| Compound | Space group | Case | Functional | Remark | Computed band gap [eV] | measured |
|---|---|---|---|---|---|---|
| NaBa3TaO6 | No. 167 | - | HSE | - | 5.0 | - |
| Hf5CN4 | No. 166 | - | HSE | - | 0.0 | - |
| alpha-AgSbS2 | C2/c | start: r²SCAN | GW (G₀W₀@r2SCAN) | - | 2.0 | band gap 1.7 eV (miargyrite) |
| PmAg3Te3 | No. 148 | - | HSE | 4f levels left out | 1.7 | - |
| Li7Ti7Nb5O30 | No. 143 | - | HSE | - | 4.0 | - |
| LuGaGe2 | No. 123 | - | r²SCAN | - | 0.0 | - |
| GdV2O4 | No. 62 | - | HSE | - | 0.7 | - |
| Na3AlAs2 | No. 72 | - | HSE | - | 1.6 | - |